First-principles data

Hf_Ru defect 2.1 Å beneath the Al/Ru-terminated (110) surface of RuAl by RPBE on rescaled rev-vdW-DF2 geometries (remark: the same calculation in rev-vdW-DF2 missed its lab check on pure metals) → substitution energy of Hf for Ru relative to bulk Hf and bulk Ru -0.63 eV, ΔE<sub>seg</sub> (this site minus the equivalent site at 4.2 Å depth) -0.85 eV
ordered Hf<sub>0.5</sub>Zr<sub>0.5</sub>O<sub>2</sub> (space group Pc, #7), complex of a Sc substitutional on Hf and a F substitutional on O, polar orthorhombic polymorph, (001) planes occupied alternately by hafnium and zirconium, net charge -1, electron spin 1/2, at the oxygen position averaging 2.11 Å from 2 Hf and 1 Zr, symmetry close to C1 by DD-PBE0 on HSE06 geometries → spin population summed over all F atoms 0.01 electrons, spin population summed over all Hf atoms 0.13 electrons, spin population summed over all O atoms 0.30 electrons, spin population summed over all Sc atoms 0.00 electrons, spin population summed over all Zr atoms 0.56 electrons
zinc-blende GaAs (space group F-43m), C on As's site next to Si on Ga's site, in its lowest form at each charge by r²SCAN → relaxation volume in charge state 0 -32.3 Å3, biaxial strain coefficient of the formation energy, (001) plane, tensile strain positive, charge state q = 0 167 meV/%, rate of change of the formation energy with uniaxial-stress tensile strain along [110], q = 0, lowest value over orientations 77 meV/%, strain sensitivity of the defect formation energy under [110] uniaxial tensile stress, signed maximum over orientations (q = 0) 87 meV/%
inward diffusion of H at the stepped Rh(211) surface, the most weakly bound atom of an adsorbed layer of 9.9 H atoms/nm² (7 per cell), with the others left on the surface, from its most stable site up to 2.15 Å deep to that 2.15 to 4.3 Å deep by RPBE on rescaled rev-vdW-DF2 geometries (remark: not checked against measurements) → overall activation barrier E<sub>a</sub> (not ZPE-corrected) 0.44 eV
orthorhombic Hf<sub>0.5</sub>Zr<sub>0.5</sub>O<sub>2</sub>(100) film on an amorphous SiO<sub>2</sub> substrate, O atom (bonded to 2 Si at 1.70 to 1.75 Å, 1 Zr at 2.33 Å and 1 Hf at 2.59 Å; 2.3 Å from the defect's centre; 0.2 Å into the amorphous SiO2 from the interface) at an O vacancy (charge 0; 0.4 Å into the orthorhombic Hf0.5Zr0.5O2 from the interface) in a stack by r2SCAN ΔSCF on HSE06 geometries (remark: atoms' shifts narrowly missed their lab check; one small model of the interface; the alloy is an ordered stand-in; includes this model's interface dipole) → O 1s core-level shift vs. the average line in pristine orthorhombic Hf<sub>0.5</sub>Zr<sub>0.5</sub>O<sub>2</sub> 2.10 eV
the fifth transition state in the aqueous cleavage of the Si-Ge bond of SiF3-Ge(GeH3)3 (a cluster model of SiGe) by F⁻, 3 further explicit waters, etchant at 1 mol/L, associative path; at this point: H transfer by ωB97M-V/SMD//B3LYP-D4 → intrinsic atomic orbital partial charge on the central silicon atom 2.05 e, IAO charge on the leaving Ge -0.30 e
c-Si, complex of a substitutional S impurity and a substitutional Pt impurity, μ<sub>tot</sub>(q = -1) = 1 μB, μ<sub>tot</sub>(q = -2) = 0 μB, q = -1 in a metastable atomic configuration by r²SCAN (remark: it has rearranged away from the named sites; one charge is never the lowest (negative U); from an extrapolated curve; such values missed their lab check) → ΔE<sub>rel</sub> at q = -1, initial geometry q = -2 0.08 eV, HR factor, q = -1, starting at the q = -2 geometry 9.4
a-In–Ga–Zn–O with cation ratio In:Ga:Zn = 2:1:3, O atom (bonded to 1 In and 3 Zn; 3.32 Å from the defect) at an O vacancy (charge 0; the missing O was bonded to 2 In and 1 Zn; nearest metals In at 1.7 Å, In at 2.2 Å, Zn at 2.4 Å, In at 3.0 Å and In at 3.1 Å) by r²SCAN (remark: not checked against measurements; a learned potential made the glass; with the core hole its sign may differ) → initial-state O 1s binding energy relative to the average for oxygen in the defect-free film 0.18 eV, O 1s binding energy shift in the initial-state approximation, relative to the same atom without the defect 0.01 eV
amorphous InGaO_x (In/Ga = 2/1), O atom (bonded to 2 In and 2 Ga at 1.86 to 2.26 Å), defect-free, melt-quenched sample 8 by r²SCAN (remark: such values missed their lab check; a learned potential made the glass) → electric quadrupole coupling constant C_Q of the O-17 nucleus -2.42 MHz, asymmetry η<sub>Q</sub> of the quadrupole coupling tensor 0.63
Pca2₁ Hf<sub>0.5</sub>Zr<sub>0.5</sub>O<sub>2</sub> with 6.25% Ca on cation sites, compensated by vacancies on 3.12% of O sites, (111) film, biaxial strain ε = +2%, one Hf<sub>15</sub>Zr<sub>15</sub>Ca<sub>2</sub>O<sub>62</sub> quasirandom cell, lowest-lying unconstrained +P to −P path found, 32 f.u. by HSE06 on r2SCAN+rVV10 geometries → calculated E<sub>gap</sub> (at the transition state) 5.1 eV
α-In<sub>2</sub>Se<sub>3</sub>-type monolayer of In<sub>2</sub>SeTe<sub>2</sub> (Se-In-Te-In-Te from the bottom), polar start, lower cation fourfold and upper cation sixfold coordinated, relaxed by PBEsol (remark: not checked against measurements; rough, as the gap is nearly or fully closed; another form is lower than the polar one) → valence-band maximum (VBM) vs. vacuum above the slab -5.289 eV, E<sub>CBM</sub> w.r.t. the vacuum above the top surface -5.373 eV
aqueous cleavage of the Si-Si bond of SiH-Si at a corner of a ten-atom cage cut from silicon and capped with H, as on a (111) face (a cluster model of silicon) by acid hydrolysis with H3O⁺, direct mechanism with no adduct intermediate, 3 additional explicit waters, etchant concentration 1 mol/L by LC-ωPBE-D3(BJ)/SMD//B3LYP-D4 (remark: this method missed its lab check; probably too high, as the hydronium must stay beside the bond) → Gibbs free energy of association of the separated reactants into the reactant complex at 25 °C 30.6 kJ/mol, TS Gibbs energy relative to the separated reactants at 25 °C (Si-O formation, Si-Si rupture, H transfer) 205.1 kJ/mol, Gibbs free energy of the product complex relative to the separated reactants at 25 °C 15.5 kJ/mol
CCHCH<sub>2</sub>CHC* + O* → CCHCHCHC* + OH* step on the (111) surface of Pt by r2SCAN+rVV10//rev-vdW-DF2 (remark: the same calculation in rev-vdW-DF2 missed its lab check; may include the slab's own magnetism) → activation energy E<sub>a</sub> (reference: reactants adsorbed separately) 1.68 eV
gaseous HfCpCl3, 10 Pa in a N<sub>2</sub> background of 100 Pa by unimolecular rate theory on PBE0-D3(BJ) (remark: the same calculation in ωB97M-V missed its lab check on main-group rates) → log10(k<sub>max</sub> / s⁻¹) for total one-step unimolecular decomposition at 100 °C, with k<sub>max</sub> an upper bound -40.1, log10(k<sub>max</sub> / s⁻¹) for total one-step unimolecular decomposition at 200 °C, with k<sub>max</sub> an upper bound -27.5, log10(k<sub>max</sub> / s⁻¹) for total one-step unimolecular decomposition at 300 °C, with k<sub>max</sub> an upper bound -19.4, log10(k<sub>max</sub> / s⁻¹) for total one-step unimolecular decomposition at 400 °C, with k<sub>max</sub> an upper bound -13.7, temperature giving an upper bound of 0.01 s⁻¹ on the total first-order rate constant for one-step unimolecular decomposition 785 °C
gaseous Mo(CH3N(CH3)NH)(N(CH3)2)3 by PBE0-D3(BJ)//ωB97X-D3(BJ) → E<sub>T</sub> − E<sub>S</sub> 11.2 kJ/mol
polar orthorhombic (Pca21) Hf0.5Zr0.5O2, (101) film at +2% biaxial strain, one quasi-random Hf16Zr16O64 cell, uniform polarization reversal with the polar and spacer layers swapping roles by PBEsol (remark: the same calculation in r2SCAN+rVV10 missed its lab check; another path to the same state is lower; real films switch at far lower fields) → forward intrinsic coercive field (maximum-slope estimate from the switching path) 16.5 MV/cm, theoretical intrinsic coercivity from the steepest slope of the polarization-reversal path, backward 15.6 MV/cm
MoS<sub>2</sub>, S recoil, 2H phase, Mo coordination 3, 150 atoms, 0 K, r2SCAN+rVV10 a and c, Miller-Bravais recoil direction [-0.18 -0.82 1 0.12], 50° from the nearest bond, impact parameter 0.8 Å relative to the Mo atom 3.9 Å ahead, one trajectory, recoil energy 24.8 eV by HSE06 on r2SCAN geometries (remark: not checked against measurements) → excess potential energy ΔE<sub>pot</sub> over the pristine lattice at the trajectory's highest-energy snapshot 21.32 eV
bare monoclinic HfO2(-111), ligand transfer O* + TaF5 → O-TaF4* + F*, which hands F to a top Hf atom (originally bonded to 6 O), 1.31 nm² cell by RPBE//r2SCAN+rVV10 (remark: not checked against measurements; the ligand ends on another atom) → reaction energy from the separated reactants to the product, at the best site found -1.34 eV
the reaction ScCp3(g) + SiH3N(CH3)2(g) → ScSi(s) + 3 CpH(g) + CH3NCH2(g) + 1/2 H2(g) by ωB97M-V with measured sublimation enthalpies and rev-vdW-DF2's formation energy of the solid (remark: this method missed its lab check) → heat of reaction at 298 K (ΔH) 2.87 eV
grain boundary diffusion of N along the Σ5 (210)[001] symmetric tilt grain boundary in fcc Cu by RPBE (remark: the same calculation in r2SCAN missed its lab check) → E<sub>m</sub>(N_i) along [001] 0.39 eV, E<sub>m</sub>(N_i) along [1-20] 0.63 eV
Cl interstitial in amorphous In-Ga-Zn-O (In:Ga:Zn = 2:1:1), at a site where it rests at charge -1 as a chloride ion, with Cl bonded to Ga at 2.49 Å, In at 2.68 Å, In at 2.74 Å, In at 2.93 Å, Fermi level at the conduction band minimum, against ½Cl2 by r²SCAN (remark: a learned potential made the glass; not checked against measurements; one site in one model; includes a lasting rearrangement of the glass) → E<sub>form</sub>, charge state -1 -0.41 eV
glassy MgSiO<sub>3</sub>, one Kr atom by transition-state theory on PBE0-D3(BJ) on r2SCAN+rVV10 geometries (remark: not checked against measurements; a learned potential made the glass; uncertain by an order of magnitude or more; a real film may be far more permeable; in some cells a lower path may be missing, or counted from a lower form of the glass, or one of the path's saddles is unconfirmed, so the barrier may be too low) → log₁₀[P/(mol m⁻¹ s⁻¹ Pa⁻¹)] for the dilute gas at 25 °C, 5-cell median -84.4, log₁₀[P/(mol m⁻¹ s⁻¹ Pa⁻¹)] for the dilute gas at 200 °C, 5-cell median -58.6, log₁₀[P/(mol m⁻¹ s⁻¹ Pa⁻¹)] for the dilute gas at 400 °C, 5-cell median -45.5, log₁₀[P/(mol m⁻¹ s⁻¹ Pa⁻¹)] for the dilute gas at 900 °C, 5-cell median -32.2
(0001)-oriented α-Al<sub>2</sub>O<sub>3</sub> with its surface hydroxylated to 15.3 bridging OH per nm², O atom (bonded to C and Zr; one of 4 alike) of intact adsorbed Zr(OMe)4, adsorbed at a surface density of 0.73 × 10¹⁴ per cm² by PBEsol ΔSCF on r2SCAN+rVV10 geometries (remark: its lab check passed, but had no case like this) → O 1s core-level binding energy (CLBE, from the surface's pre-adsorption vacuum level, aligned to one measured peak) 534.97 eV, ΔBE(O 1s) vs. the substrate peak 0.63 eV
Pca2₁ ZrO<sub>2</sub> with 6.25% In on cation sites, compensated by vacancies on 1.56% of O sites, ε = -2% (biaxial), (001) film, Zr<sub>30</sub>In<sub>2</sub>O<sub>63</sub> SQS supercell, uniform P reversal, oxygen moving across the cation planes via a Pbcm structure by r2SCAN+rVV10 (remark: this method missed its lab check; real films switch at far lower fields) → forward intrinsic coercive field (maximum-slope estimate from the switching path) 17.6 MV/cm, theoretical intrinsic coercivity from the steepest slope of the polarization-reversal path, backward 16.5 MV/cm